First-principles data

With r2SCAN, we obtain for a neutral missing chromium atom (v(Cr)) in CuCoCr4S8 (space group F-43m) (28-atom supercell, elemental reference states) a formation energy E_f of 4.7 eV.